Within r2SCAN+rVV10//rev-vdW-DF2, the reaction CH2C(CH)O* + O* → CH2C(C)O* + OH* on the Ru(0001) surface (remark: not checked against measurements) is found to have a surface reaction energy ΔE, each adsorbate in its own cell of 0.48 eV.